Calculated properties

gaseous InCl2(OSiH3), name: dichloro(siloxo)indium
functional: binary-encounter-Bethe (BEB) theory on G0W0 levels//ωB97X-D3(BJ)
remark: not checked against measurements
electron-impact total ionization cross section (TICS) at 100 eV: 15.6 Å²
electron-impact total ionization cross section (TICS) at 200 eV: 12.5 Å²
electron-impact total ionization cross section (TICS) at 500 eV: 7.49 Å²
electron-impact total ionization cross section (TICS) at 1000 eV: 4.58 Å²

wet-etch step in which aqueous F⁻ breaks the Ge-Si bond of the SiGe cluster model GeH2(SiH3)-SiH3, adduct-free direct pathway, 1 M etchant, 6 added explicit waters
functional: ωB97M-V/SMD//B3LYP-D4
remark: this method missed its lab check; the change with temperature is unreliable; rough, as its top isn't a saddle; ωB97M-V's barriers for Ge and SiGe are far above those from measured etch rates
Gibbs energy of activation at 80 °C taken as the largest increase from the reactants or any preceding minimum: 169.3 kJ mol⁻¹
common logarithm of the transition-state theory (TST) rate per bond per second in 1 molar etchant at 80 °C: -12.2

gallium zinc oxide (amorphous, 1 Ga per 2 Zn), Zn atom (neighbours O at 1.83, 1.85 and 1.94 Å; nearest metal Zn at 2.86 Å; 2.7 Å from the defect) at an O vacancy (charge +2; the missing O was bonded to 1 Ga and 3 Zn; nearest metals Zn at 2.3 Å, Zn at 2.4 Å, Zn at 2.7 Å, Ga at 3.0 Å and Ga at 3.5 Å)
functional: HSE06 ΔSCF on r2SCAN geometries
remark: not checked against measurements; a learned potential made the glass; without the cell's charged background, about 0.2 eV higher per unit of positive charge
core-electron binding energy shift ΔCEBE of Zn 2p from the Zn mean in the defect-free film: 0.87 eV

Si2H6/C54-TiSi2(111) (Si termination, I precoverage 5.9 nm⁻²), periodic surface cell of 1.36 square nanometres
functional: rev-vdW-DF2
remark: this method missed its lab check on clean surfaces; the layer has a lower arrangement that the search missed
energy of adsorption (negative = exothermic): -0.39 eV

substitutional defect P_Mo in an unsupported 2H-MoS2 sheet one monolayer thick
functional: HSE06
remark: a lower bound, as the guest's own compounds aren't counted; not checked against measurements
E_f (q = 0), Mo-rich, μ_P from black P: 5.62 eV
E_f (q = 0), S-rich, μ_P from black P: 2.70 eV

indium gallium oxide (amorphous, 1 In per 5 Ga), Ga atom (bonded to 6 O; to 5 O without the defect; 2.57 Å from the defect) at an O vacancy (charge +2; the missing O was bonded to 1 In and 2 Ga; nearest metals In at 1.9 Å, Ga at 2.0 Å, Ga at 2.6 Å, Ga at 2.7 Å and In at 3.3 Å)
functional: HSE06 on r2SCAN geometries
remark: such values missed their lab check; a learned potential made the glass; includes a lasting rearrangement of the glass
C_Q(⁷¹Ga): -11.7 MHz

vacancy-compensated Ca-doped Pca2₁ Hf0.5Zr0.5O2, Ca on 6.25% of cation sites and vacancies on 3.12% of O sites, Hf15Zr15Ca2O62 SQS (one configuration), (111) film strained biaxially by -2%, collective polarization reversal, anions crossing the cation planes, Pbcm-mediated
functional: PBEsol
remark: the same calculation in r2SCAN+rVV10 missed its lab check; real films switch at far lower fields
intrinsic coercive field for forward switching, from the steepest slope of the energy path: 16.3 MV/cm
backward intrinsic coercive field (maximum-slope estimate from the switching path): 18.3 MV/cm

chlorinated (-111) facet of m-HfO2 carrying 9.2 Cl per square nanometre, reaction Hf(acnac)* + Cl* + Hacnac(g) → Hf(acnac)2* + HCl(g) (acnac = 4-iminopent-2-en-2-olate) at a top Hf atom (originally bonded to 4 O and 3 Cl), in-plane supercell area: 1.31 nm2
functional: ωB97M-V//r2SCAN+rVV10
remark: not checked against measurements; includes the strain of a crowded layer; may include a rearrangement of the surface
reaction energy of the ligand's uptake: -0.51 eV